## Bi1 P2 S6 Tl1 (P2_1)
r2SCAN meta-GGA results
maximum longitudinal piezoelectric modulus e: 1.13 C m⁻²
largest longitudinal piezoelectric modulus d: 74.7 pC/N
maximum shear piezoelectric charge constant: 85.1 pC/N
absolute value of the hydrostatic piezoelectric charge coefficient: 49.8 pC/N
effective g33 along the optimum direction: 289 mV m/N
highest electromechanical coupling constant K² (thickness mode): 26.1 %

## La2 Mg1 O12 Sr2 Ti3 (P1)
r2SCAN meta-GGA results
Froehlich coupling parameter of the electron polaron: 3.08
electron polaron stabilization energy: 239 meV
e⁻ polaron eff. mass: 3.0 m0
effective LO phonon energy ħω_LO: 75 meV

## alpha-Y2Si2O7, electrons as charge carriers
HSE06 with spin–orbit coupling results
max. power factor/τ (T = 300 K): 3.1 ×10¹⁰ W/(m K² s)
max. power factor/τ (T = 600 K): 7.1 ×10¹⁰ W/(m K² s)
max. power factor/τ (T = 900 K): 9.5 ×10¹⁰ W/(m K² s)

## As1 Cr1 O6 V1 (P4_2nm)
r2SCAN+U results
average vibrational frequency of the chromium atoms: 327 cm-1
average vibrational frequency of the vanadium atoms: 320 cm-1
average vibrational frequency of the arsenic atoms: 297 cm-1
average vibrational frequency of the oxygen atoms: 505 cm-1

## As2 Si1 Te4 (R-3m)
r2SCAN+rVV10 results
E_f: 0.1 eV atom⁻¹

## O12 Se3 Y2 (R-3c)
HSE06 hybrid DFT results
high-frequency relative permittivity: 2.36
refractive index (RI): 1.54
birefringence: 0.013
sub-bandgap reflectance: 0.045
electronic polarisability: 24.5 Å³ per formula unit

## ordered Cd0.8Zn0.2S (R3m), electrons as charge carriers
HSE06 with spin–orbit coupling results
Seebeck coefficient α for a doping density of 1e+18/cm³ at 600 K: -364 μV/K
Seebeck coefficient α for a doping density of 1e+19/cm³ at 600 K: -178 μV/K
Seebeck coefficient α for a doping density of 1e+20/cm³ at 600 K: -57 μV/K

## B1 Bi1 O3 (P2_1/c), at a temperature of 300 K
r2SCAN meta-GGA results
cutoff frequency for 50% of the phonon heat transport: 43 cm-1
cutoff frequency for 90% of the phonon heat transport: 263 cm-1

## Ba1 Cu1 P3 Si2 (P2_1/m)
r2SCAN with spin–orbit coupling results
remark: The undoped crystal's own electrons and holes change the coefficient by 10 μV/K or more up to 10¹⁸ per cm³ at 900 K, and the second set's often at heavier doping and lower temperature too. Those values hang on the gap, and on giving electrons and holes the same relaxation time. r2SCAN usually makes a gap too narrow. HSE06 gives these bands a gap of 1.13 eV
intrinsic electrical conductivity in the most conductive direction divided by the relaxation time at 600 K: 0.0037 ×10¹⁸ per Ω m s
intrinsic electrical conductivity in the most conductive direction divided by the relaxation time at 900 K: 0.078 ×10¹⁸ per Ω m s
undoped σ/τ along the second-best conducting axis at 600 K: 0.0030 ×10¹⁸ per Ω m s
undoped σ/τ along the second-best conducting axis at 900 K: 0.064 ×10¹⁸ per Ω m s
undoped electrical conductivity over relaxation time along the third principal axis at 600 K: 0.00083 ×10¹⁸ per Ω m s
undoped electrical conductivity over relaxation time along the third principal axis at 900 K: 0.020 ×10¹⁸ per Ω m s

## Gd1 H2 I4 U1 (P-6m2), at a temperature of 300 K
r2SCAN+rVV10 results
intragranular κ_lat along the a axis (grain size 100 nm): 5.2 W m-1 K-1
b-axis κph within one 100 nm crystallite: 5.2 W m-1 K-1
single-grain lattice thermal conductivity κl (c axis, 100 nm grain): 0.37 W m-1 K-1

## Fe2VSe4 (C2/m)
DFT (PBEsol) results
plasma energy ħω_p per spin: 1.2 eV
density of states at the Fermi level per spin: 0.42 per eV per atom
electron–phonon coupling constant λ for each spin channel: 0.78
transport electron-phonon coupling constant for each spin channel: 0.78

## perovskite YScO3, mobile holes (h⁺)
HSE06 with spin–orbit coupling results
Seebeck coefficient α for a doping density of 1e+18/cm³ at 900 K: 767 μV/K
Seebeck coefficient α for a doping density of 1e+19/cm³ at 900 K: 569 μV/K
Seebeck coefficient α for a doping density of 1e+20/cm³ at 900 K: 373 μV/K
Seebeck coefficient α for a doping density of 1e+21/cm³ at 900 K: 194 μV/K